Computed values

a-In–Ga–Zn–O with cation ratio In:Ga:Zn = 2:1:2, 12 O atoms (those within 4 Å of the defect) at interstitial H (charge -1; as H on metal; nearest metals Ga at 1.6 Å, Ga at 1.9 Å, Zn at 3.1 Å, In at 3.1 Å and Ga at 3.4 Å); r2SCAN meta-GGA (remark: not checked against measurements; a learned potential made the glass; usually not the lowest form at this charge; includes a lasting rearrangement of the glass; without the cell's charged background, about 0.2 eV higher per unit of positive charge); mean initial-state chemical shift in O 1s binding energy with respect to the same sites in the defect-free host: 0.04 eV
a-In–Ga–Zn–O with cation ratio In:Ga:Zn = 2:3:1, 12 non-hydroxyl O atoms (those within 4 Å of the defect) at interstitial H (charge -1; as a hydroxyl; nearest metals Zn at 2.3 Å, Zn at 2.4 Å, In at 2.6 Å, Ga at 2.6 Å and Ga at 2.7 Å); r2SCAN meta-GGA (remark: not checked against measurements; a learned potential made the glass; metals trap two of the electrons, and in HSE06 such forms are almost never as stable as charge +1; includes a lasting rearrangement of the glass; without the cell's charged background, about 0.2 eV higher per unit of positive charge); mean initial-state chemical shift in O 1s binding energy with respect to the same sites in the defect-free host: -0.07 eV
amorphous In-Ga-Zn oxide (In:Ga:Zn = 1:4:1), 16 non-hydroxyl O atoms (those within 4 Å of the defect) at an O vacancy holding two H (charge +2; as one H on metal and a hydroxyl; the missing O was bonded to 3 Ga; nearest metals Ga at 1.5 Å, Zn at 2.9 Å, Ga at 3.0 Å, Ga at 3.0 Å and Ga at 3.0 Å); r2SCAN meta-GGA (remark: not checked against measurements; a learned potential made the glass; includes a lasting rearrangement of the glass; without the cell's charged background, about 0.2 eV higher per unit of positive charge); mean initial-state chemical shift in O 1s binding energy with respect to the same sites in the defect-free host: 0.17 eV
a-In–Ga–Zn–O with cation ratio In:Ga:Zn = 3:2:1, 15 O atoms (those within 4 Å of the defect) at interstitial H (charge -1; as H on metal; nearest metals Zn at 1.7 Å, Zn at 1.8 Å, Ga at 3.1 Å, Zn at 3.1 Å and Ga at 3.2 Å); r2SCAN meta-GGA (remark: not checked against measurements; a learned potential made the glass; usually not the lowest form at this charge; without the cell's charged background, about 0.2 eV higher per unit of positive charge); mean initial-state chemical shift in O 1s binding energy with respect to the same sites in the defect-free host: -0.17 eV